rSCAN gives In3Al2NSb4 in R3m (remark: doubtful: it includes the strain energy of another functional's geometry) an E_form of -0.10 eV per atom.
r2SCAN+D3(BJ) gives 3R-NbS2 in R3m (+4.5% shear strain between [11-20] and [0001]) a mean nearest-neighbor separation of 2.468 Å, a shortest Nb–X distance (X in the first shell) of 2.466 Å and a maximum first-shell bond length around niobium of 2.478 Å.
r2SCAN+D3(BJ)-ATM predicts that La2ScSbTe6 in Cm has a calculated E_gap of 1.06 eV.
HSE06 gives the potassium platinum sulfide K2PtS2 in Cmc21 (at 2 GPa) a calculated minimum direct band gap of 2.963 eV.
r2SCAN predicts that Sc2SbSe in P4/mmm (on the lattice of In2SbSe) (remark: without LO-TO splitting) has a highest phonon wavenumber at q = 0 (without LO–TO splitting) of 203 cm⁻¹.
HSE06+D3 gives AuCN in P6mm a calculated E_gap of 2.45 eV.
HSE06 predicts that Ge2NiF6 in P-3 has a calculated E_gap of 4.89 eV.
DD-PBE0 gives In2Al2PSb3 in P-4m2 a calculated minimum direct band gap of 0.836 eV.